DFT results

Calculations on La3 N11 Si6 (P4bm) with r2SCAN yield a wavenumber of the most intense infrared band of 828 cm⁻¹, an I_IR of the strongest band of 4738 km/mol, a sum of IR intensities of 27216 km/mol and a highest longitudinal-optic (LO) polar mode frequency of 1163 cm⁻¹.
With r2SCAN, we obtain for Pr2O3 (Ia-3) a wavenumber of the most intense infrared band of 249 cm⁻¹, an I_IR of the strongest band of 1811 km/mol, a sum of IR intensities of 4380 km/mol and a highest longitudinal-optic (LO) polar mode frequency of 559 cm⁻¹.
Calculations on Li3MnO4 (Pmn21) with r2SCAN+U and HSE06 yield a wavenumber of the most intense infrared band of 388 cm⁻¹, an I_IR of the strongest band of 734 km/mol, a sum of IR intensities of 4493 km/mol and a highest longitudinal-optic (LO) polar mode frequency of 893 cm⁻¹.
With r2SCAN+rVV10 and r2SCAN, we obtain for thallium(I) trithiocarbonate (Tl2CS3) (C2/c) a wavenumber of the most intense infrared band of 887 cm⁻¹, an I_IR of the strongest band of 836 km/mol, a sum of IR intensities of 2309 km/mol and a highest longitudinal-optic (LO) polar mode frequency of 919 cm⁻¹.
With r2SCAN+U and HSE06, we obtain for Ca2 O8 V3 (C2/m) a wavenumber of the most intense infrared band of 556 cm⁻¹, an I_IR of the strongest band of 2820 km/mol, a sum of IR intensities of 14936 km/mol and a highest longitudinal-optic (LO) polar mode frequency of 849 cm⁻¹.
With r2SCAN+U and HSE06, we obtain for As2 Cr1 O8 Sr1 (C2/m) a wavenumber of the most intense infrared band of 734 cm⁻¹, an I_IR of the strongest band of 2777 km/mol, a sum of IR intensities of 11400 km/mol and a highest longitudinal-optic (LO) polar mode frequency of 934 cm⁻¹.
Calculations on O24 P6 Ta3 W1 (R3) with r2SCAN+U and HSE06 yield a wavenumber of the most intense infrared band of 931 cm⁻¹, an I_IR of the strongest band of 11186 km/mol, a sum of IR intensities of 46340 km/mol and a highest longitudinal-optic (LO) polar mode frequency of 1282 cm⁻¹.
Calculations on Mg4 O9 W2 (C2/c) with r2SCAN+U and HSE06 yield a wavenumber of the most intense infrared band of 282 cm⁻¹, an I_IR of the strongest band of 1598 km/mol, a sum of IR intensities of 12023 km/mol and a highest longitudinal-optic (LO) polar mode frequency of 859 cm⁻¹.
Calculations on O5 Se1 Sr2 (I4mm) with r2SCAN yield a wavenumber of the most intense infrared band of 493 cm⁻¹, an I_IR of the strongest band of 1265 km/mol, a sum of IR intensities of 3408 km/mol and a highest longitudinal-optic (LO) polar mode frequency of 881 cm⁻¹.
With r2SCAN, we obtain for Ba4 Bi2 O9 (P-1) a wavenumber of the most intense infrared band of 238 cm⁻¹, an I_IR of the strongest band of 1016 km/mol, a sum of IR intensities of 10638 km/mol and a highest longitudinal-optic (LO) polar mode frequency of 642 cm⁻¹.
With r2SCAN+rVV10 and r2SCAN, we obtain for Be1 Hg1 Te2 (I-42d) a wavenumber of the most intense infrared band of 435 cm⁻¹, an I_IR of the strongest band of 565 km/mol, a sum of IR intensities of 1088 km/mol and a highest longitudinal-optic (LO) polar mode frequency of 450 cm⁻¹.
With r2SCAN+U and HSE06, we obtain for monoclinic FeNbO4 (P2/c) a wavenumber of the most intense infrared band of 570 cm⁻¹, an I_IR of the strongest band of 1827 km/mol, a sum of IR intensities of 9605 km/mol and a highest longitudinal-optic (LO) polar mode frequency of 847 cm⁻¹.
Calculations on monoclinic Cu2SiS3 with r2SCAN yield a wavenumber of the most intense infrared band of 552 cm⁻¹, an I_IR of the strongest band of 489 km/mol, a sum of IR intensities of 1822 km/mol and a highest longitudinal-optic (LO) polar mode frequency of 581 cm⁻¹.
With r2SCAN, we obtain for Ba1 Mg2 O8 V2 (R-3) a wavenumber of the most intense infrared band of 756 cm⁻¹, an I_IR of the strongest band of 4410 km/mol, a sum of IR intensities of 9202 km/mol and a highest longitudinal-optic (LO) polar mode frequency of 966 cm⁻¹.
With r2SCAN+U and HSE06, we obtain for Cs4Ni3F10 (Cmce) a wavenumber of the most intense infrared band of 388 cm⁻¹, an I_IR of the strongest band of 481 km/mol, a sum of IR intensities of 2966 km/mol and a highest longitudinal-optic (LO) polar mode frequency of 482 cm⁻¹.
Calculations on FeAlO(PO4) (P21/c) with r2SCAN+U and HSE06 yield a wavenumber of the most intense infrared band of 1099 cm⁻¹, an I_IR of the strongest band of 902 km/mol, a sum of IR intensities of 5550 km/mol and a highest longitudinal-optic (LO) polar mode frequency of 1221 cm⁻¹.
Calculations on In1 O6 Rh1 Sr3 (R-3c) with r2SCAN yield a wavenumber of the most intense infrared band of 527 cm⁻¹, an I_IR of the strongest band of 1142 km/mol, a sum of IR intensities of 6105 km/mol and a highest longitudinal-optic (LO) polar mode frequency of 601 cm⁻¹.
Calculations on In3 S6 Y1 (P21/m) with r2SCAN yield a wavenumber of the most intense infrared band of 179 cm⁻¹, an I_IR of the strongest band of 1221 km/mol, a sum of IR intensities of 5145 km/mol and a highest longitudinal-optic (LO) polar mode frequency of 345 cm⁻¹.
With r2SCAN+rVV10 and r2SCAN, we obtain for Ag2 Ca1 S4 Sn1 (I-42m) a wavenumber of the most intense infrared band of 223 cm⁻¹, an I_IR of the strongest band of 642 km/mol, a sum of IR intensities of 2142 km/mol and a highest longitudinal-optic (LO) polar mode frequency of 376 cm⁻¹.
Calculations on thulium oxysulfide (Tm2O2S) (P-3m1) with r2SCAN yield a wavenumber of the most intense infrared band of 390 cm⁻¹, an I_IR of the strongest band of 1665 km/mol, a sum of IR intensities of 3439 km/mol and a highest longitudinal-optic (LO) polar mode frequency of 570 cm⁻¹.
Calculations on La4 N2 S1 Te2 (C2/m) with r2SCAN+rVV10 and r2SCAN yield a wavenumber of the most intense infrared band of 475 cm⁻¹, an I_IR of the strongest band of 3598 km/mol, a sum of IR intensities of 9658 km/mol and a highest longitudinal-optic (LO) polar mode frequency of 576 cm⁻¹.
With r2SCAN, we obtain for BaPbGeO4 (P212121) a wavenumber of the most intense infrared band of 681 cm⁻¹, an I_IR of the strongest band of 519 km/mol, a sum of IR intensities of 4680 km/mol and a highest longitudinal-optic (LO) polar mode frequency of 790 cm⁻¹.
Calculations on Ba2FeTaO6 (Fm-3m) with r2SCAN+U and HSE06 yield a wavenumber of the most intense infrared band of 184 cm⁻¹, an I_IR of the strongest band of 10343 km/mol, a sum of IR intensities of 13755 km/mol and a highest longitudinal-optic (LO) polar mode frequency of 685 cm⁻¹.
Calculations on Co1 Cr1 O3 (R-3) with r2SCAN+U and HSE06 yield a wavenumber of the most intense infrared band of 583 cm⁻¹, an I_IR of the strongest band of 1127 km/mol, a sum of IR intensities of 3066 km/mol and a highest longitudinal-optic (LO) polar mode frequency of 735 cm⁻¹.